Simulation summary

TASK gives an O vacancy near the a-Al₂O₃/ZnO(11-20) interface (0.5 Å from interface 1 in a-Al₂O₃, coordinated by 2 Al and 1 Zn) (remark: one site in one model; shallow levels aren't counted; a lower structure may be missing) a stable charge across the gap of ZnO of 2 e.